Computed values

We ran DD-RSH-CAM on a Re atom occupying a Nb lattice site in trigonal lithium niobate (remark: spin-orbit coupling matters here, and is left out; less sure for a partly filled d or f shell; a charge may not be stable) and found that its trap level Et − Ev (0/+1) is 3.74 eV, its trap depth Ec − Et (0/+1) is 2.46 eV, its trap level Et − Ev (-1/0) is 3.89 eV and its trap depth Ec − Et (-1/0) is 2.30 eV.

We ran r2SCAN+rVV10 on Ti_W point defect in suspended monolayer 2H-WTe₂ (remark: such values missed their lab check) and found that its trap level Et − Ev (-2/-1) is 1.16 eV, its trap depth Ec − Et (-2/-1) is 0.01 eV and its position of the -1/-2 defect transition level relative to E_vac is -3.72 eV.

We ran r2SCAN with HSE06 band edges on interstitial C in beta-Ga2O3 (C2/m) (remark: a lower state may be missing; the host's gap may be too narrow) and found that its trap level Et − Ev (-1/0) is 3.44 eV, its trap depth Ec − Et (-1/0) is 0.76 eV, its trap level Et − Ev (-2/-1) is 3.82 eV and its trap depth Ec − Et (-2/-1) is 0.37 eV.

When an Os atom occupying a Ge lattice site in rutile germanium dioxide (net magnetization 0 μB (q = +2), 1 μB (q = +1)) is calculated with DFT (r2SCAN) (remark: this method missed its lab check), the trap level Et − Ev (+1/+2) is 0.23 eV and the trap depth Ec − Et (+1/+2) is 2.28 eV.